First-principles data

G₀W₀@r2SCAN, before the exciton run on ordered Na0.25Li0.75MgSbO4 (space group C2) finished: computed band gap by G0W0, before the exciton = 5.11 eV
G₀W₀@r2SCAN, before the exciton run on AlSi2B4O6N4H (space group P-1) finished: computed band gap by G0W0, before the exciton = 6.28 eV
G₀W₀@r2SCAN, before the exciton run on Sr2Si3O8 (space group P21) finished: computed band gap by G0W0, before the exciton = 7.65 eV
G₀W₀@r2SCAN, before the exciton run on ordered Mg0.5Zn0.5O (space group Pna21) finished: computed band gap by G0W0, before the exciton = 4.74 eV
G₀W₀@r2SCAN, before the exciton run on InPS4 (space group I-4) finished: computed band gap by G0W0, before the exciton = 3.90 eV
G₀W₀@r2SCAN, before the exciton run on Li2GaAl3O4N2 (space group Pmc21) finished: computed band gap by G0W0, before the exciton = 5.66 eV
G₀W₀@r2SCAN, before the exciton run on PdSe2O6 (space group P21/c) finished: computed band gap by G0W0, before the exciton = 3.03 eV
G₀W₀@r2SCAN, before the exciton run on Ac2MgHfS6 (space group P21/c) finished: computed band gap by G0W0, before the exciton = 3.46 eV
G₀W₀@r2SCAN, before the exciton run on B1 BeO finished: computed band gap by G0W0, before the exciton = 11.72 eV
G₀W₀@r2SCAN, before the exciton run on Ca5TlGe9O24 (space group Cm) finished: computed band gap by G0W0, before the exciton = 2.57 eV
G₀W₀@r2SCAN, before the exciton run on cubic Sn2K2O3 finished: computed band gap by G0W0, before the exciton = 2.61 eV
G₀W₀@r2SCAN, before the exciton run on ordered Cs0.5Rb0.5CO2 (space group Pnma) finished: computed band gap by G0W0, before the exciton = 6.83 eV
G₀W₀@r2SCAN, before the exciton run on Sn2TiO6 (space group Pbcn) finished: computed band gap by G0W0, before the exciton = 4.49 eV
G₀W₀@r2SCAN, before the exciton run on KCuO2 (space group Cmcm) finished: computed band gap by G0W0, before the exciton = 3.26 eV
G₀W₀@r2SCAN, before the exciton run on Sc2IF5 (space group P4/mmm) finished: computed band gap by G0W0, before the exciton = 5.36 eV
G₀W₀@r2SCAN, before the exciton run on Ta3Ti4Al3Ca10Si10O50 (space group P-1) finished: computed band gap by G0W0, before the exciton = 5.56 eV
G₀W₀@r2SCAN, before the exciton run on zinc-blende AlN finished: computed band gap by G0W0, before the exciton = 5.35 eV
G₀W₀@r2SCAN, before the exciton run on H8Si9C4O15F6 (space group P1) finished: computed band gap by G0W0, before the exciton = 7.61 eV
G₀W₀@r2SCAN, before the exciton run on NaCl-type BaO finished: computed band gap by G0W0, before the exciton = 3.85 eV
G₀W₀@r2SCAN, before the exciton run on Sn7Hf5O24 (space group P1) finished: computed band gap by G0W0, before the exciton = 5.25 eV
G₀W₀@r2SCAN, before the exciton run on orthorhombic HfCaO3 finished: computed band gap by G0W0, before the exciton = 6.90 eV